[r²SCAN-D4//ωB97X-D3(BJ)] gaseous RhCl(CO), name: carbonylchlororhodium (remark: not checked against measurements; a ground state's spin is unsure; an electronic state is unsure): adiabatic ionization energy = 9.09 eV
[r²SCAN+rVV10 on rescaled r²SCAN geometries] Ti2AlC (#194), B bound to the C vacancy, B next to 6 Ti, including the vacancy's formation, B taken from α-rhombohedral B, removed C referred to the pure element (remark: not checked against measurements): solution energy (without zero-point energy) = 1.58 eV